Calculated properties

compound & system & functional & remark & result \\
\hline
amorphous In-Ga-Zn oxide (In:Ga:Zn = 2:2:1) & Ga atom (bonded to 5 O at 1.91 to 1.98 Å), defect-free, quenched sample 4 & LAK on r²SCAN geometries & such values missed their lab check; a learned potential made the glass & ⁷¹Ga quadrupolar coupling constant C_Q -14.7 MHz \\
a-In–Ga–Zn–O with cation ratio In:Ga:Zn = 5:1:6 & Ga atom (bonded to 4 O; 3.50 Å from the defect) at an O vacancy holding two H (charge 0; as two H on metals; the missing O was bonded to 3 In; nearest metals In at 2.0 Å, In at 2.4 Å, In at 2.5 Å, In at 2.6 Å and In at 3.1 Å) & HSE06 on r²SCAN geometries & such values missed their lab check; a learned potential made the glass; includes a lasting rearrangement of the glass & ⁷¹Ga quadrupolar coupling constant C_Q 19.0 MHz \\
non-crystalline InGaZnO$_4$ & Ga atom (with a share of the trapped electrons; neighbours O at 1.96, 2.05 and 2.11 Å; nearest metal Zn at 2.54 Å; 3.35 Å from the defect) at an O vacancy (charge 0; the missing O was bonded to 2 Ga and 1 Zn; nearest metals Ga at 1.1 Å, Zn at 2.1 Å, Ga at 2.8 Å, Ga at 3.0 Å and Ga at 3.2 Å) & LAK on r²SCAN geometries & such values missed their lab check; a learned potential made the glass & ⁷¹Ga quadrupolar coupling constant C_Q -32.2 MHz; EFG asymmetry parameter η 0.51 \\
a-In–Ga–Zn–O with cation ratio In:Ga:Zn = 1:1:4 & Ga atom (bonded to 4 O; 3.31 Å from the defect) at an O vacancy (charge 0; the missing O was bonded to 1 In, 1 Ga and 1 Zn; nearest metals Ga at 1.4 Å, Zn at 1.5 Å, In at 2.8 Å, Ga at 3.3 Å and Zn at 3.5 Å) & r²SCAN & such values missed their lab check; a learned potential made the glass & ⁷¹Ga quadrupolar coupling constant C_Q -20.5 MHz; EFG asymmetry parameter η 0.27 \\
amorphous In-Ga oxide (In:Ga = 1:5) & Ga atom (bonded to 5 O at 1.90 to 2.03 Å), defect-free, quenched sample 1 & LAK on r²SCAN geometries & such values missed their lab check; a learned potential made the glass & ⁷¹Ga quadrupolar coupling constant C_Q -21.1 MHz \\
amorphous In-Ga-Zn oxide (In:Ga:Zn = 2:1:1) & Ga atom (bonded to 4 O; to 5 O without the defect; 3.24 Å from the defect) at interstitial H (charge -1; as H on metal; nearest metals In at 1.8 Å, Zn at 1.9 Å, Zn at 1.9 Å, Zn at 2.3 Å and Ga at 3.2 Å) & LAK on r²SCAN geometries & such values missed their lab check; a learned potential made the glass; usually not the lowest form at this charge & ⁷¹Ga quadrupolar coupling constant C_Q 15.1 MHz \\
amorphous In-Ga oxide (In:Ga = 1:1) & Ga atom (neighbours O at 1.86, 1.86, 1.90, 1.91 and 2.13 Å; nearest metal In at 2.99 Å; 3.01 Å from the defect) at an O vacancy (charge +2; the missing O was bonded to 1 In and 2 Ga; nearest metals Ga at 1.7 Å, Ga at 1.8 Å, In at 2.1 Å, Ga at 3.0 Å and Ga at 3.2 Å) & LAK on r²SCAN geometries & such values missed their lab check; a learned potential made the glass & ⁷¹Ga quadrupolar coupling constant C_Q 7.9 MHz; EFG asymmetry parameter η 0.78 \\
amorphous In-Ga-Zn oxide (In:Ga:Zn = 1:3:2) & Ga atom (bonded to 4 O at 1.82 to 1.90 Å), defect-free, quenched sample 5 & r²SCAN & such values missed their lab check; a learned potential made the glass & ⁷¹Ga quadrupolar coupling constant C_Q 16.5 MHz; EFG asymmetry parameter η 0.86 \\